First-principles data

[Boltzmann equation in r²SCAN] Al2C3N6 (#167): relative coherence contribution to the lattice thermal conductivity at room temperature (BTE, r2SCAN) = 4.69 %, lattice thermal conductivity anisotropy κ_max/κ_min at room temperature (r2SCAN) = 1.48, r2SCAN phonon thermal conductivity κ_ph in the direction of poorest heat conduction at room temperature = 12.83 W/mK, average frequency-normalised phonon broadening at room temperature at the r2SCAN level = 1.1 %, r2SCAN BTE lattice thermal conductivity at room temperature, averaged over x, y and z = 14.89 W/mK
[HSE06] B2C6Ca (#42): formation enthalpy = -0.17 eV atom⁻¹
[HSE06+D3] sodium indium sulfide NaInS2 (#166): formation enthalpy = -1.10 eV atom⁻¹
[phonons alone in r²SCAN, at 300 K] ruthenium boride Ru2B3 (#194): electronic mean free path ℓ at room temperature from r²SCAN, with any spin–orbit coupling correction included = 30.7 nm, resistivity due to phonon scattering at room temperature, calculated with the r2SCAN functional and any correction for spin-orbit interaction = 5.18 μΩ-cm
[optB86b-vdW] ThSbTe (P4/nmm): density = 8.98 g/cm³, energy above the convex hull of competing phases = -52 meV per atom, N(E_F) = 0.50 per eV per atom
[HSEsol] BaCaGa4O8 (Imm2): formation enthalpy = -2.40 eV atom⁻¹
[r²SCAN] Cu4Zn3Ga2 intermetallic (#166): formation enthalpy = -0.10 eV atom⁻¹
[a fit to the RPA's screening (on r²SCAN's bands)] strontium calcium phosphide SrCaP2 (#189): range-separation parameter = 1.21 Å⁻¹
[HSE06] gallium vanadium oxide Ga2V3O8 (#15): HSE06 BTE mean free path Λ_50 at 50% thermal conductivity accumulation at room temperature = 140.3 nm, Γ_4ph/Γ_total of heat-carrying modes (300 K, BTE, HSE06) = 2.7 %, HSE06 isotope effect P = κ_pure/κ_nat − 1 on the lattice thermal conductivity at room temperature = 0.47 %
[strained cells' levels (r²SCAN, without spin-orbit coupling)] GeHg2Se4 (#82): electron deformation potential = 2.9 eV
[r²SCAN] Pd2MnIn intermetallic (#225): average volume per atom = 16.2 Å³/atom
[r²SCAN+U] B3NaNiO7 (#67) (remark: with a line 98% as strong at 1187 cm⁻¹): strongest IR peak wavenumber = 964 1/cm